Calculated properties

We ran rVV10 on TiW$_{3}$S$_{7}$Te [#156] and found that its computed electronic band gap is 0.0 eV.
We ran DFT-HSE06 on Hf5NbCo4 [P4/mmm] and found that its computed electronic band gap is 0.0 eV.